| formula | case | theory | remark | nuclear quadrupole coupling constant C_Q of ¹⁷O [MHz] |
|---|---|---|---|---|
| InGaZnO₄ in the amorphous state | O atom (bonded to 1 In, 2 Ga and 1 Zn; to 2 Ga and 1 Zn without the defect; 3.25 Å from the defect) at an O vacancy (charge +2; the missing O was bonded to 1 In, 2 Ga and 1 Zn; nearest metals In at 2.3 Å, Zn at 2.3 Å, Ga at 2.4 Å, Ga at 2.7 Å and Ga at 2.9 Å) | HSE06 on r2SCAN geometries | such values missed their lab check; a learned potential made the glass; includes a lasting rearrangement of the glass | 2.80 |